Formula, Symmetry, Case, Functional, Remark, Result
sphalerite (ZnS), -, "complex formed by a Ti-for-Zn substitution and a Zn vacancy defect, in the energetically most favorable arrangement on its migration route", r2SCAN meta-GGA, a rival form or path lies close; not checked against measurements, lowest principal value of the elastic dipole (positive if it expands the crystal) (charge 0) -0.8 eV; middle principal value of the elastic dipole (positive if it expands the crystal) (charge 0) -0.7 eV; highest principal value of the elastic dipole (positive if it expands the crystal) (charge 0) -0.4 eV
solid Tb(C5H4SiMe3)3 (C5H4SiMe3 has SMILES C[Si](C)(C)c1cc[cH-]c1), -, "molecular crystal, space group Pbca, 8 formula units per primitive cell", rev-vdW-DF2, -, mean Tb-C bond length 2.698 Å; shortest intermolecular C-H contact 2.69 Å; shortest intermolecular H-H contact 2.18 Å; shortest intermolecular C-C contact 3.46 Å
monoclinic ZrO2, -, "complex formed by a Nb-for-Zr substitution and a H interstitial, charge -1, spin 1/2, about C1 symmetry, nucleus: H with 1 Nb at 1.77 Å and 1 Zr at 2.25 Å, part of the defect, 1.77 Å from the atom with the most spin", PBEsol on HSE06 geometries, -, isotropic ¹H hyperfine coupling a -27.3 MHz; axial ¹H hyperfine coupling b (A∥ = a + 2b) 7.33 MHz; net spin on the atom (in its Voronoi cell) 0.001 electrons
Ru2Al3, I4/mmm, "Y migration by the vacancy mechanism, on Ru's site, paired with a vacancy of Ru, rich limits set by the pure elements or spontaneous vacancies, ignoring other compounds", r2SCAN meta-GGA, this method missed its lab check; an upper bound; diffusion in real samples may be far faster, activation energy of diffusion with equilibrium vacancies (Ru-rich) 5.09 eV; activation energy of diffusion with equilibrium vacancies (Al-rich) 3.17 eV
Ti3SiC2, P63/mmc, interstitial Sb, PBEsol on r2SCAN geometries, not checked against measurements; it pushes an atom of Si off its site, solution energy (against bulk Sb) 1.32 eV
RuF5 adsorbed on Al-terminated RuAl(100) precovered with 14.9 Al per nm², -, 1.07 nm² cell, rev-vdW-DF2, the surface itself rearranges; it may split as it lands; the layer is metastable, shortest bond from adsorbate Ru to surface Al 2.55 Å; shortest bond from adsorbate F to surface Al 1.75 Å; longest Ru-F bond length within the adsorbate 2.16 Å
"the aqueous cleavage of the Sn-O bond of Sn(OH)3-OIn(OH)2(H2O) (a cluster model of an oxide of In, Ga, Zn or Sn, such as IGZO or ITO) by F⁻", -, "3 further explicit waters, etchant at 1 mol/L, a path on which the metal first binds the new group", PBE0-D3(BJ)/SMD//B3LYP-D4, "this method missed its lab check; the metal has fewer neighbors than in many solids, so may react far more easily than its film; the metal may hold too few waters; ωB97M-V's barriers on metals are below measured ones; forms with a further bridge, which can be much lower, were left out", "Gibbs energy barrier at 25 °C (largest rise from the reactants or any minimum reached first) 44.4 kJ/mol; log10 of the Eyring rate per bond in s⁻¹ (25 °C, 1 mol/L of etchant) 5.0"
hydroxylated w-ZnO(0001) with a bridging OH coverage of 5.6 nm⁻², -, "Cl atom (in ClHOSn; bonded to Sn) of the adsorbed product of the step O-SnCl3* + H2O → O-SnCl2(OH)* + HCl (earlier: SnCl4 binds at O-H and loses Cl as HCl), at a coverage of 0.92/nm²", HSE06 ΔSCF on r2SCAN+rVV10 geometries, "not checked against measurements; the slab has an unscreened polarization field; the product may have lower forms; less sure, as electrons probably drifted into a level that the hole pulls down", core-level Cl 2p3/2 binding-energy shift (relative to Cl bonded to Sn in gaseous SnCl4) -3.97 eV
"thermal ALD of Rh on Rh(211) from [RhCl(PF3)2]2, then B2H6", -, "doses: 10 Pa for 2 s then 100 Pa for 10 s, with 5 s purges", a mean-field microkinetic model on optB88-vdW//rev-vdW-DF2 (worse than guessing on published processes), "this model missed its lab check; every site acts as a step edge in the model; saturation is unsure, as dense layers rebuild the surface; unlimited, CVD-like growth from an endless supply of gas, with solid Rh2P favoured; not yet steady; growth counts as unlimited only by its amount, and may be saturated", net Rh growth per cycle (200 °C) 37 atoms/nm²
c-Si, -, "complex formed by Al at a substitutional site and Bi at a substitutional site, ground-state structure at each charge state q", DD-r2SCAN, -, "relaxation volume (charge 0) 19.6 Å³; slope of the formation energy with tensile biaxial strain in the (001) plane (charge 0) -153 meV/%; slope of the formation energy with tensile strain under uniaxial stress along [110] (charge 0, minimum over orientations) -76 meV/%; slope of the formation energy with tensile strain under uniaxial stress along [110] (charge 0, maximum over orientations) -68 meV/%"
fluorosilicate glass (SiOF) with 7% F (modelled as Si36F8O68), -, "reaction Si-O + HBr → Si-Br + H-O of one molecule with one Si-O bond, at one 1.62 Å bond picked for a low transition state, with the attacked Si bonded to 1 F and 3 O, and the leaving O to 2 Si at an angle of 122° to the bond", r2SCAN+rVV10, the glass is a bond-switching model; the attacked bond doesn't fully break, zero-point correction to the reaction energy (from the free gas and the empty glass) 0.13 eV
Nb2N, P-31m, "chromium impurity atoms dissolved, rich limits from the elemental reference phases or the onset of spontaneous vacancy formation, neglecting secondary compound phases", RPBE on r2SCAN geometries, the same calculation in r2SCAN missed its lab check, "equilibrium activation energy of diffusion by Nb vacancies, from its most stable site (Nb-rich) 5.05 eV; equilibrium activation energy of diffusion by Nb vacancies, from its most stable site (N-rich) 3.83 eV"